First-principles data

ScGeBiTe4, neutral Bi_Sc in a sheet, 28-atom cell by GGA-PBEsol (remark: doubtful) => E_vac − E_VBM 5.61 eV
Sc5InN6 in C2/m by GGA-PBE => harmonic mean of the directional hole effective masses 0.400 mₑ, VRH shear modulus G 135.2 GPa, Young's modulus (Voigt–Reuss–Hill average) 328.4 GPa